Simulation summary

| formula | space group | case | theory | remark | volume [Å³ per atom] |
|---|---|---|---|---|---|
| ScNbO₄ | P-4m2 | at 3 gigapascals | PBEsol | - | 10.2 |
| AuInO₂ | P6₃/mmc | - | SevenNet-0 (machine-learned potential) | - | 15.4 |
| B4 MgSe | - | - | PBE | - | 26.9 |
| Hf₃TiO₈ | Amm2 | - | MACE-MPA-0 (machine-learned potential) | - | 11.0 |
| CuFeOSe | P3m1 | - | CHGNet 0.3.0 (machine-learned potential) | not the ground state | 16.5 |
| LaLuO₃ | P3m1 | - | PBE | - | 14.7 |
| Ta₂Nb₄C₃ | Cm | - | PBE | - | 14.2 |
| V₆Cu₂CO | P4/mmm | biaxially strained by +3% in the (001) plane | PET-OMAD-S (machine-learned potential) | - | 12.1 |
| TaSiC₂ | P6₃mc | at 6 gigapascals | PET-OMat-S (machine-learned potential) | - | 12.0 |
| Ir₂PtNiSi₄ | Amm2 | biaxially strained by -1.2% in the (010) plane | PBEsol | - | 13.0 |
| Na₂CoAlO₄ | C2/m | -0.8% axial strain in the [001] direction | PBEsol | - | 9.3 |
| Si₅P₆O₂₅ | R-3 | biaxially strained by +2.4% in the (0001) plane | PBE | - | 12.9 |